DFT results

Q: What does r2SCAN meta-GGA give for cadmium sulfide in P3m1?
A: The electron effective mass m* is 0.17 m_0.
When CdS (wurtzite, P63mc) is measured, the electron mass is 0.208 m_e.

Q: What does r2SCAN meta-GGA give for Mg2LuSbO6 in R3?
A: The electron effective mass m* is 0.42 m_0.

Q: What does r2SCAN+rVV10 give for GaFe2CuTe4 in I-42m?
A: The electron effective mass m* is 0.95 m_0.

Task: estimate the r2SCAN meta-GGA result for CeLi8O6 in R-3 (remark: or more).
Answer: electron effective mass m* 50.00 m_0

Q: What does r2SCAN meta-GGA give for Li3Cd2InS4 in P-3m1?
A: The electron effective mass m* is 0.73 m_0.

Task: estimate the r2SCAN meta-GGA result for Zn3YN3 in P63/mmc.
Answer: electron effective mass m* 0.17 m_0

Q: What does r2SCAN meta-GGA give for Ta3Sr2KO10 in Amm2?
A: The electron effective mass m* is 0.45 m_0.

Task: estimate the r2SCAN meta-GGA result for delafossite AgLuO2.
Answer: electron effective mass m* 0.55 m_0

Q: What does r2SCAN meta-GGA give for calcium lanthanum sulfide in I-42d?
A: The electron effective mass m* is 0.83 m_0.

Q: What does r2SCAN meta-GGA give for Sn2SeI2 in R-3m?
A: The electron effective mass m* is 0.30 m_0.

Q: What does r2SCAN meta-GGA give for wurtzite zinc oxide in P63mc?
A: The electron effective mass m* is 0.21 m_0.
In the lab, it shows an electron mass of 0.24 m_e (wurtzite).

Q: What does r2SCAN+rVV10 give for stannite HgCu2GeS4 in I-42m?
A: The electron effective mass m* is 0.11 m_0.

Q: What does r2SCAN meta-GGA give for TlRb2H3S3 in Cm?
A: The electron effective mass m* is 0.53 m_0.

Task: estimate the r2SCAN+rVV10 result for Bi2Mn2Ca in P-3m1.
Answer: electron effective mass m* 0.95 m_0

Q: What does r2SCAN meta-GGA give for MoSeS in P-6m2?
A: The electron effective mass m* is 0.65 m_0.

Q: What does r2SCAN meta-GGA give for ScMg4PS4 in P42/m?
A: The electron effective mass m* is 1.00 m_0.

Q: What does r2SCAN+rVV10 give for CuTe2I in P21/c?
A: The electron effective mass m* is 1.01 m_0.

Task: estimate the DFT (PBE) result for TiPtTl2S4 in I4/mcm.
Answer: electron effective mass m* 0.33 m_0

Q: What does r2SCAN+rVV10 give for K2MnSbCl in P4/nmm?
A: The electron effective mass m* is 0.63 m_0.

Q: What does r2SCAN meta-GGA give for LiSbS2 in Cc?
A: The electron effective mass m* is 0.32 m_0.

Q: What does r2SCAN meta-GGA give for monoclinic Cu2GeS3 in Cc?
A: The electron effective mass m* is 0.18 m_0.

Q: What does DFT (PBEsol) give for germanium nitride in I-43d?
A: The electron effective mass m* is 0.22 m_0.

Q: What does r2SCAN meta-GGA give for barium tellurite in P-1?
A: The electron effective mass m* is 1.51 m_0.

Q: What does r2SCAN+rVV10 give for CdCl2-type cadmium bromide in R-3m?
A: The electron effective mass m* is 0.29 m_0.